- gaseous Ir(CO)(CNMe), name: carbonyl(methyl isocyanide)iridium: r2SCAN-D4//ωB97X-D3(BJ) (remark: not checked against measurements; includes a large, rough spin-orbit shift) vertical electron affinity 0.59 eV
- gaseous AuF, name: gold monofluoride: CCSD(T)//ωB97X-D3(BJ) (remark: not checked against measurements) vertical electron affinity 2.12 eV, AEA 2.20 eV, vertical detachment energy of the anion 2.44 eV
- gaseous Fe(CO)3, name: tricarbonyliron: B2GP-PLYP-D3(BJ)//ωB97X-D3(BJ) (remark: not checked against measurements; the double hybrid and the other functionals disagree; spin-contaminated) vertical electron affinity -0.25 eV
- gaseous Ir(NH2), name: amidoiridium: B2GP-PLYP-D3(BJ)//ωB97X-D3(BJ) (remark: not checked against measurements; spin-contaminated) vertical electron affinity 0.68 eV, AEA 0.91 eV, vertical detachment energy of the anion 1.08 eV
- gaseous GaHI2, name: hydridodiiodogallium: PBE0-D3(BJ)//ωB97X-D3(BJ) (remark: not checked against measurements; probably a little low, as the bonds to iodine come out too short) vertical electron affinity 0.55 eV, vertical detachment energy of the anion 2.52 eV
- gaseous MnI(CO)5, name: pentacarbonyliodomanganese: r2SCAN-D4//ωB97X-D3(BJ) (remark: not checked against measurements; the double hybrid and the other functionals disagree; probably a little low, as the bonds to iodine come out too short) vertical electron affinity 0.88 eV
- gaseous RhI3, name: rhodium triiodide: r2SCAN-D4//ωB97X-D3(BJ) (remark: not checked against measurements; a ground state's spin is unsure; probably a little low, as the bonds to iodine come out too short) vertical electron affinity 2.71 eV
- gaseous IrO2I, name: iododioxoiridium: r2SCAN-D4//ωB97X-D3(BJ) (remark: not checked against measurements; probably a little low, as the bonds to iodine come out too short) vertical electron affinity 1.95 eV, vertical detachment energy of the anion 2.65 eV
- gaseous Ni(PF3)2, name: bis(trifluorophosphine)nickel: PBE0-D3(BJ)//ωB97X-D3(BJ) (remark: not checked against measurements) vertical electron affinity 0.67 eV
- gaseous FeO, name: iron monoxide: B2GP-PLYP-D3(BJ)//ωB97X-D3(BJ) (remark: not checked against measurements) vertical electron affinity 1.81 eV, AEA 1.89 eV
- gaseous CoH(CO)3, name: tricarbonylhydridocobalt: PBE0-D3(BJ)//ωB97X-D3(BJ) (remark: not checked against measurements) vertical electron affinity 1.16 eV
- gaseous GaF2I, name: difluoroiodogallium: CCSD(T)//ωB97X-D3(BJ) (remark: not checked against measurements; probably a little low, as the bonds to iodine come out too short) vertical electron affinity 0.62 eV, vertical detachment energy of the anion 3.05 eV
- gaseous CrI, name: chromium monoiodide: ωB97M-V//ωB97X-D3(BJ) (remark: not checked against measurements; probably a little low, as the bonds to iodine come out too short) vertical electron affinity 1.15 eV
- gaseous AlH2Br, name: bromodihydridoaluminium: r2SCAN-D4//ωB97X-D3(BJ) (remark: not checked against measurements) vertical electron affinity 0.38 eV, AEA 0.88 eV, vertical detachment energy of the anion 1.73 eV
- gaseous CoOI2, name: diiodooxocobalt: ωB97M-V//ωB97X-D3(BJ) (remark: not checked against measurements; a ground state's spin is unsure; not a one-electron transition, so may not be a spectrum's first strong band; probably a little low, as the bonds to iodine come out too short) vertical electron affinity 3.56 eV
- gaseous RuI2(CO), name: carbonyldiiodoruthenium: B2GP-PLYP-D3(BJ)//ωB97X-D3(BJ) (remark: not checked against measurements; probably a little low, as the bonds to iodine come out too short) vertical electron affinity 3.25 eV, vertical detachment energy of the anion 3.44 eV
- gaseous MnO3Cl, name: chlorotrioxomanganese: ωB97M-V//ωB97X-D3(BJ) (remark: not checked against measurements; unsure, as CCSD(T) disagrees; the double hybrid and the other functionals disagree) vertical electron affinity 3.81 eV, AEA 4.11 eV
- gaseous Ni(EtCp)F, name: (ethylcyclopentadienyl)fluoronickel: r2SCAN-D4//ωB97X-D3(BJ) (remark: not checked against measurements; the double hybrid and the other functionals disagree) vertical electron affinity 0.87 eV, AEA 1.06 eV, vertical detachment energy of the anion 1.64 eV
- gaseous CoF(CO), name: carbonylfluorocobalt: B2GP-PLYP-D3(BJ)//ωB97X-D3(BJ) (remark: not checked against measurements; the double hybrid and the other functionals disagree) vertical electron affinity 0.43 eV, vertical detachment energy of the anion 1.02 eV
- gaseous RuEt, name: ethylruthenium: ωB97M-V//ωB97X-D3(BJ) (remark: not checked against measurements; a species has a lower, rearranged form; spin-contaminated) vertical electron affinity 0.66 eV, AEA 0.68 eV
- gaseous GaH2I, name: dihydridoiodogallium: PBE0-D3(BJ)//ωB97X-D3(BJ) (remark: not checked against measurements; probably a little low, as the bonds to iodine come out too short) vertical electron affinity 0.45 eV, vertical detachment energy of the anion 1.86 eV
- gaseous CCl2, name: dichloromethylene: CCSD(T)//ωB97X-D3(BJ) (remark: not checked against measurements) vertical electron affinity 1.16 eV, vertical detachment energy of the anion 1.89 eV
- gaseous WO2I2, name: diiododioxotungsten: CCSD(T)//ωB97X-D3(BJ) (remark: not checked against measurements; probably a little low, as the bonds to iodine come out too short) vertical electron affinity 1.88 eV, vertical detachment energy of the anion 2.69 eV
- gaseous TiCl3(SMe), name: trichloro(methanethiolato)titanium: CCSD(T)//ωB97X-D3(BJ) (remark: not checked against measurements; a large triples correction) vertical electron affinity 2.01 eV, AEA 2.48 eV, vertical detachment energy of the anion 2.79 eV
- gaseous SnO, name: tin monoxide: ωB97M-V//ωB97X-D3(BJ) (remark: not checked against measurements) vertical electron affinity 0.57 eV, AEA 0.65 eV, vertical detachment energy of the anion 0.69 eV
- gaseous OsO4, name: osmium tetroxide: B2GP-PLYP-D3(BJ)//ωB97X-D3(BJ) (remark: not checked against measurements) vertical electron affinity 1.27 eV, AEA 1.90 eV, vertical detachment energy of the anion 1.88 eV
- gaseous SnHI3, name: hydridotriiodotin: ωB97M-V//ωB97X-D3(BJ) (remark: not checked against measurements; probably a little low, as the bonds to iodine come out too short) vertical electron affinity 1.06 eV, vertical detachment energy of the anion 2.95 eV
- gaseous IrO3, name: iridium trioxide: PBE0-D3(BJ)//ωB97X-D3(BJ) (remark: not checked against measurements) vertical electron affinity 3.00 eV, AEA 3.22 eV
- gaseous GeClI, name: chloroiodogermylene: r2SCAN-D4//ωB97X-D3(BJ) (remark: not checked against measurements; probably a little low, as the bonds to iodine come out too short) vertical electron affinity 1.48 eV, vertical detachment energy of the anion 1.86 eV
- gaseous AlCl2Br, name: bromodichloroaluminium: CCSD(T)//ωB97X-D3(BJ) (remark: not checked against measurements) vertical electron affinity 0.18 eV, AEA 1.40 eV, vertical detachment energy of the anion 2.63 eV
- gaseous Ni(PF3), name: (trifluorophosphine)nickel: ωB97M-V//ωB97X-D3(BJ) (remark: not checked against measurements) vertical electron affinity 0.51 eV, AEA 0.66 eV, vertical detachment energy of the anion 0.76 eV
- gaseous C5F10O, name: perfluoro(3-methyl-2-butanone): r2SCAN-D4//ωB97X-D3(BJ) (remark: not checked against measurements) vertical electron affinity 0.87 eV, vertical detachment energy of the anion 2.42 eV